Calculated properties

Task: estimate the r2SCAN with half a core hole result for an O atom (neighbours Zn at 1.93 Å (which has 4 O), Zn at 1.99 Å (4 O), In at 2.07 Å (6 O)) in amorphous In-Zn mixed oxide with a molar In-to-Zn ratio of 5:1 (non-defective cell, melt-quench realization 2, spectrum broadened by 1 eV, photon energies calibrated using the experimental ZnO peak) (remark: such values missed their lab check; a learned potential made the glass).
Answer: energy position of peak 5 of 5 in the O K-edge X-ray absorption near-edge structure 545.8 eV

Q: What does transition-state theory on HSE06-D3(BJ)//r2SCAN+rVV10 give for the etch step (*O)3Si(OH) + HF(g) + NH3(g) → (*O)3SiF + H2O(g) + NH3(g) (HF replacing OH, with NH3 as the proton's relay) on a-SiO₂ (1.4 free OH nm⁻²) (Si site with initial Si-O bond lengths of 1.62, 1.63, 1.65 and 1.66 Å, cleavage of the 1.62 Å bond, 1.45 nm² surface cell) (remark: r2SCAN+rVV10 missed its lab check on barriers; a lower path may exist; one patch of a glass that a learned potential made; one site of one small amorphous model; the products lie above the transition state; the surface is metastable, as it has a lower form)?
A: The log₁₀[k(25 °C)/s⁻¹] for reaction from the adsorbed complex is 0.0, the log₁₀[k(250 °C)/s⁻¹] for reaction from the adsorbed complex is 5.8 and the log₁₀[k(600 °C)/s⁻¹] for reaction from the adsorbed complex is 9.0.

Q: What does one-shot HSE06 on r2SCAN+rVV10 orbitals and geometries give for a freestanding (001)-oriented tetragonal ZrO₂ (P42/nmc) thin film with a thickness of 6 cation layers (indexing cell 3.6 Å × 3.6 Å × 5.2 Å, NH₃ uptake of 1 per 26 Å² per side) (remark: not checked against measurements; the film left that phase as it relaxed, and what it became depends on the search)?
A: The surface excess energy per unit area relative to the parent crystal and gaseous NH₃ at 0 K, averaged over both sides is 0.479 J/m^2 and the excess energy over the bulk monoclinic (P21/c) polymorph and free NH₃ molecules at 0 K is 225.4 meV per cation.

Task: estimate the DFT-r2SCAN result for a Ga atom (with a share of the trapped electrons; neighbours O at 1.87, 1.90 and 1.92 Å; nearest metal Zn at 2.32 Å; 4.51 Å from the defect) at interstitial H (charge -1; as a hydroxyl; nearest metals Zn at 2.3 Å, Zn at 2.4 Å, Ga at 2.6 Å, Zn at 2.9 Å and Ga at 2.9 Å) in amorphous Ga-Zn mixed oxide with a molar Ga-to-Zn ratio of 1:1 (remark: not checked against measurements; a learned potential made the glass; metals trap two of the electrons; includes a lasting rearrangement of the glass; without the cell's charged background, about 0.2 eV higher per unit of positive charge; with the core hole its sign may differ).
Answer: Ga 1s BE shift (initial state only) vs. mean Ga BE of the defect-free film -0.08 eV and ΔE_B(Ga 1s, initial state) with respect to the same site in the defect-free cell 0.36 eV

Task: estimate the PBEsol on rescaled RPBE geometries result for an interstitial I atom (Iᵢ) in cubic Ni (space group Fm3̄m) (ferromagnetic, I takes a site of Ni and pushes that atom out, under 1 bar of I2, if no compound forms) (remark: not checked against measurements; the lowest interstitial has a host atom off its site, which may take a high barrier to reach; in the undisturbed crystal it would dissolve less, bind to vacancies more strongly and perhaps move faster; the small cell strains the interstitial, raising its energy).
Answer: base-10 logarithm of the solid solubility of iodine at 100 °C in atoms per matrix atom -92.8, base-10 logarithm of the solid solubility of iodine at 400 °C in atoms per matrix atom -52.9 and base-10 logarithm of the solid solubility of iodine at 800 °C in atoms per matrix atom -34.3

Task: estimate the HSE06 (relaxed in HSE06) + transition-state theory with r2SCAN prefactors result for oxygen vacancy in amorphous In–Ga–Zn–O (In:Ga:Zn = 1:3:6) (structure 8, 154 atoms per cell) (remark: a learned potential made the glass; not checked against measurements).
Answer: log₁₀(D₀ / cm² s⁻¹) for charge state +2, 100–400 °C -1.2

Q: What does r2SCAN+rVV10 give for the etch step CH3F(g) → CH3 (near the surface, with no covalent bond to it) + F (on 2 Mo) (CH3F breaking its C-F bond) on monolayer MoS2, with one top S in 16 missing (1.40 nm² cell) (remark: charges from the smooth valence density)?
A: The total Bader charge of the gas-derived atoms at the transition state is -0.32 e and the Bader charge summed over all atoms from the incoming gas in the adsorbed-product configuration is -0.69 e.

Q: What does LAK on r2SCAN geometries give for an O atom (bonded to 2 In and 2 Zn; 3.46 Å from the defect) at an O vacancy (charge +2; the missing O was bonded to 2 In and 2 Zn; nearest metals In at 2.0 Å, In at 2.2 Å, Zn at 2.6 Å, Zn at 2.9 Å and Zn at 3.1 Å) in amorphous In-Ga-Zn-O (In:Ga:Zn = 3:1:1) (remark: such values missed their lab check; a learned potential made the glass; includes a lasting rearrangement of the glass)?
A: The ¹⁷O QCC (C_Q) is -1.97 MHz.

Task: estimate the DFT-r2SCAN result for an O atom (bonded to 2 Ga and 1 Zn; 3.97 Å from the defect) at interstitial H (charge -1; as H on metal; nearest metals Zn at 1.6 Å, Ga at 1.7 Å, Ga at 3.5 Å, In at 3.5 Å and In at 3.6 Å) in amorphous In-Ga-Zn-O (In:Ga:Zn = 1:1:2) (remark: not checked against measurements; a learned potential made the glass; usually not the lowest form at this charge; without the cell's charged background, about 0.2 eV higher per unit of positive charge; with the core hole its sign may differ).
Answer: O 1s BE shift (initial state only) vs. mean O BE of the defect-free film 0.23 eV and ΔE_B(O 1s, initial state) with respect to the same site in the defect-free cell -0.01 eV

Q: What does HSE06 on r2SCAN+rVV10 geometries give for a slab model of the antipolar orthorhombic Pbca HfO₂ (100) surface (free-standing, 6 cation layers) (indexed with a = 10.0 Å, b = 5.2 Å, c = 5.0 Å, no adsorbates) (remark: not checked against measurements; it may have no barrier to the lower form; only metastable)?
A: The specific surface energy (mean of both faces) is 1.95 J/m^2, the ΔE vs. bulk monoclinic (P21/c) is 591.5 meV per cation and the size of the vacuum-level shift from one face to the other is 0.00 eV.

Task: estimate the PBEsol on r2SCAN geometries result for vacancy-mediated In diffusion in hexagonal NbB₂ (space group P6/mmm) (substitutional on the Nb site, paired with V_Nb) (remark: the same calculation in r2SCAN missed its lab check).
Answer: activation energy of diffusion at a fixed vacancy concentration 5.69 eV

Q: What does rev-vdW-DF2//r2SCAN+rVV10 give for InMe3 adsorbed on bare diamond(100), with symmetric dimers (2×1) (coverage 0.99 per nm², reacted: split into InCH3 (on C) and 2 × CH3 (on C), 2 In-C bonds opened) (remark: the same calculation in r2SCAN+rVV10 missed its lab check)?
A: The energy change on reactive adsorption of the gas-phase molecule (negative if exothermic) is -5.74 eV.

Task: estimate the PW6B95-D3(BJ)//ωB97X-D3(BJ) result for the reactant complex of the gas-phase ligand exchange Ir(Me-amd)(CO)2 + AlCl3 → IrCl(CO)2 + Al(Me-amd)Cl2 (singlet; Me-amd: N,N'-dimethylacetamidinate) (remark: not checked against measurements).
Answer: ΔH(298 K) relative to separated reactants -158.5 kJ/mol

Task: estimate the r2SCAN+rVV10 result for the reaction OH* + N2H4 → NHNH2* + H2O (surface group's replacement) on hydroxylated β-Ga₂O₃ substrate, (010) face, OH site density 5.8 nm^-2 (terminal) and 5.8 nm^-2 (bridging) (periodic surface cell, 1.37 nm²).
Answer: ΔE_ZPE of the intrinsic activation barrier (adsorbed state → TS) -0.13 eV, difference in zero-point energy between the transition state and the separated reactants -0.01 eV, ZPE contribution to the adsorption energy of the precursor state before reaction 0.11 eV and zero-point correction to ΔE_rxn, from the separated reactants to the separated products -0.05 eV

Task: estimate the DFT-r2SCAN result for an O vacancy near the interface of amorphous La2O3 on amorphous HfO2 (4.1 Å into the amorphous HfO2 from interface 2, at a site bonded to 3 Hf) (remark: one site in one model; the same calculation in HSE06 missed its lab check).
Answer: effective correlation energy U for defect charge q = 0 0.99 eV and effective correlation energy U for defect charge q = -1 -0.02 eV

Task: estimate the DFT-r2SCAN result for an O atom (neighbours Zn at 1.97 Å (which has 4 O), Zn at 2.00 Å (4 O), Zn at 2.05 Å (4 O), Zn at 2.16 Å (3 O); 2.59 Å from the defect) at an O vacancy with one H 2.1 Å away (charge -1; as H on metal; the missing O was bonded to 1 Ga and 2 Zn; the metals nearest to the vacant site are Ga at 1.5 Å, Zn at 1.6 Å, Zn at 1.9 Å, Ga at 3.3 Å and Zn at 3.4 Å) in amorphous In-Ga-Zn-O (In:Ga:Zn = 1:1:4) (remark: not checked against measurements; a learned potential made the glass; it may ionize in a larger cell; metals trap two of the electrons, and in HSE06 such forms are almost never as stable as charge +1; without the cell's charged background, about 0.2 eV higher per unit of positive charge; with the core hole its sign may differ).
Answer: O 1s BE shift (initial state only) vs. mean O BE of the defect-free film -0.16 eV and ΔE_B(O 1s, initial state) with respect to the same site in the defect-free cell -0.57 eV

Task: estimate the DFT-r2SCAN result for a Zn atom (bonded to 3 O; to 4 O without the defect; 1.94 Å from the defect) at an O vacancy holding one H (charge -1; as H on metal; the missing O was bonded to 1 In, 1 Ga and 2 Zn; nearest metals Ga at 1.7 Å, Zn at 1.9 Å, Zn at 1.9 Å, In at 2.6 Å and Ga at 3.2 Å) in amorphous In-Ga-Zn oxide (In:Ga:Zn = 4:2:3) (remark: such values missed their lab check; a learned potential made the glass; metals trap two of the electrons, and in HSE06 such forms are almost never as stable as charge +1).
Answer: nuclear quadrupole coupling constant C_Q of ⁶⁷Zn 27.5 MHz and asymmetry parameter η of the electric field gradient tensor 0.36

Task: estimate the DFT-HSE06 result for interstitial Na in zinc-blende ZnSe (space group F-43m) (in the lowest form on its migration path) (remark: not checked against measurements).
Answer: ΔV_rel (q = +1, E_F = E_V) 17.1 Å³ and Ω_rel for q = +1 with E_F at the conduction-band minimum 28.6 Å³

Task: estimate the DFT-r2SCAN result for phosphorus substituting for silicon with added hydrogen close to the interface between HfO₂ and Si(001) (8.5 Å below the upper HfO₂/Si(001) interface (interface 1), in the Si) (remark: one site in one model; the passivant doesn't stay bonded at the defect; not checked against measurements).
Answer: E_b (positive if bound) vs. H_i at a depth of 7.9 Å in Si, at E_F = E_v(Si) -0.38 eV, energy released on capture of an interstitial H atom from 7.9 Å inside the Si with the Fermi level midway between the VBM and CBM of Si 0.30 eV and H binding energy referenced to an interstitial site 7.9 Å inside the Si (Fermi energy at the CBM of Si, positive if favorable) 0.68 eV

Q: What does DFT-r2SCAN give for diffusion of interstitial Pd in hexagonal VN (space group P6̄m2) (remark: not checked against measurements)?
A: The barrier to long-range 3D migration is 1.06 eV, the highest saddle-point energy along the Pd diffusion path relative to bulk Pd is 14.37 eV, the true interstitial energy above the ground-state configuration on a host lattice site is 0.07 eV and the diffusion barrier between interstitial sites, excluding paths that rest on a host atom's site is 1.62 eV.

Q: What does DD-PBE0 on HSE06 geometries give for C on Al's site next to Mg on Al's site in α-Al2O3 (space group R-3c) (charge -1, spin 1/2, about C1 symmetry, nucleus: C with 3 O at 1.37 to 1.41 Å, part of the defect and with the most spin)?
A: The ¹³C Fermi contact term a is 540 MHz, the dipolar ¹³C hyperfine coupling constant T (A∥ = a_iso + 2T) is 83.2 MHz and the N↑ − N↓ in the atom's Voronoi cell is 0.720 electrons.

Q: What does rev-vdW-DF2 give for an ordered monolayer of the alkyne C20H38 (R-C≡CH → RCC* + ½ H2, R = octadecyl) on bare Co(0001) (4.76 molecules per nm², 1 per cell) (remark: this kind of calculation missed its lab check; such changes were mostly too negative)?
A: The work function shift relative to the uncoated surface is -1.38 eV.

Q: What does PBEsol on HSE06 geometries give for Bi replacing In (Bi_{In}) in bixbyite In₂O₃ (charge +1, spin 1/2, on the In site with 6 O at a mean 2.19 Å, about C2 symmetry, nucleus: O with 3 In at 2.17 to 2.26 Å and 1 Bi at 2.23 Å, 2.23 Å from the atom with the most spin, mean of 2 alike) (remark: the sign means little, as η is near 1)?
A: The quadrupolar coupling constant χ of oxygen-17 is -2.39 MHz.

Task: estimate the r2SCAN+rVV10 result for Nb_3 on TiN(111):NH, with NH in all sites of the next N layer (putative global minimum, unreacted with the surface) (remark: this method missed its lab check; rests on an intact structure that is metastable against reacting with the surface; an idealized termination).
Answer: binding energy per atom relative to isolated adatoms (positive = bound) 0.39 eV, energy required to detach a single atom from the cluster onto the bare surface as an isolated adatom 0.66 eV, formation energy per metal atom (reference: bulk metal) 1.96 eV and E_b/n relative to isolated gas-phase atoms (positive = bound) 4.80 eV